crystal; space group; theory; rigidity modulus [GPa]; Young's modulus E [GPa]
Zr5Rh2In4; Pbam, #55; r2SCAN; 60; 153